{"compound": "amorphous Ga-Zn-O with Ga:Zn = 2:1", "system": "Zn atom (bonded to 4 O; 3.45 Å from the defect) at an O vacancy with one H 2.6 Å away (charge -1; as H on metal; the missing O was bonded to 3 Ga; the metals nearest to the vacant site are Ga at 1.4 Å, Ga at 1.6 Å, Ga at 2.2 Å, Ga at 3.4 Å and Zn at 3.4 Å)", "method": "DFT-r2SCAN", "remark": "such values missed their lab check; a learned potential made the glass; metals trap two of the electrons", "⁶⁷Zn C_Q [MHz]": -19.2, "asymmetry parameter of the nuclear quadrupole interaction": 0.88}
{"compound": "reaction N2H4* → 2 NH2* on Ru(10-15) precovered with 2.4 Me-amd per nm²", "system": "1.69 nm² cell, Me-amd: N,N'-dimethylacetamidinate", "method": "RPBE//rev-vdW-DF2", "remark": "not checked against measurements", "surface reaction energy ΔE, each adsorbate in its own cell [eV]": -1.50}